Calculated properties

r2SCAN, averaged at 300 K, over all directions run on cubic AlLaSrGeO6 in F-43m finished: direction-averaged hole mass = 1.71 m0
r2SCAN+rVV10, without spin-orbit coupling, averaged at 300 K, over all directions run on triclinic RbKNa2Bi2Si2O13C2 in P-1 finished: direction-averaged hole mass = 2.46 m0
r2SCAN+rVV10, averaged at 300 K run on hexagonal ZnOHCl in P63mc finished: direction-averaged hole mass = 2.85 m0
r2SCAN, averaged at 300 K, over all directions run on orthorhombic TiO2 in Pbcn finished: direction-averaged hole mass = 3.20 m0; vs experimental value: TiO2 (anatase, I41/amd): hole mass 0.8 m_e (298 K)
r2SCAN+rVV10, without spin-orbit coupling, averaged at 300 K, over all directions run on LiPrO2 in P21/c finished: direction-averaged hole mass = 1.77 m0
r2SCAN, averaged at 300 K, over all directions run on pyrite-type GeN2 finished: direction-averaged hole mass = 0.56 m0
r2SCAN+rVV10, without spin-orbit coupling, averaged at 300 K, over all directions run on orthorhombic AcLuS3 in Pnma finished: direction-averaged hole mass = 0.63 m0
r2SCAN+rVV10, without spin-orbit coupling, averaged at 300 K, over all directions run on orthorhombic VGaI2Br in Cmcm finished: direction-averaged hole mass = 1.67 m0
r2SCAN+rVV10, without spin-orbit coupling, averaged at 300 K, over all directions run on CaMgS2 in P3m1 finished: direction-averaged hole mass = 2.43 m0
r2SCAN+rVV10, averaged at 300 K run on Dy6H8O3Cl4 in P3m1 finished: direction-averaged hole mass = 0.36 m0
r2SCAN+rVV10, averaged at 300 K run on 4H-SiC finished: direction-averaged hole mass = 1.27 m0; vs experimental value: hole mass 1 m_e (4H, 300 K)
r2SCAN+rVV10, without spin-orbit coupling, averaged at 300 K, over all directions run on monoclinic Be4ZnSe5 in P21 finished: direction-averaged hole mass = 0.85 m0